Simulation summary

- orthorhombic SnPbSi2O8 in Cmmm, No. 65: sX-LDA theoretical minimum direct energy gap 2.608 eV